Calculated properties

rev-vdW-DF2 predicts that Rb2AsPS4 (space group P1, No. 1) (remark: doubtful: it includes the strain energy of another functional's geometry) has a RbAsS2–RbPS2 mixing energy (Cc endmembers as reference) of -2.855 meV per atom.